DFT results

Calculations on gaseous SnH3(NMe2)⁻ (doublet, anion of: (dimethylamido)trihydridotin) with ωB97X-D3(BJ) (remark: the ion is at best metastable) yield a highest Hirshfeld spin population on one terminal hydrogen atom bound to the central tin of 0.18 and a Hirshfeld spin population on the dimethylamido ligand of 0.28.